Computed values

Sr2TiNbO6 (P4/mmm) | DFT-PBE | ΔE_f -3.0 eV atom⁻¹
tetragonal Hf2ZrTiO8 (P-42m, tetragonal), +1.2% equibiaxial strain in (001) | PW91 | atomic volume 11 A^3/atom
rhombohedral LaLuCO (R3m, rhombohedral) | DFT-PBEsol | ΔE_f -1.6 eV atom⁻¹
cubic double perovskite Sr2MnMoO6 | DFT-r2SCAN | net magnetic moment μ 0.4 μ_B/atom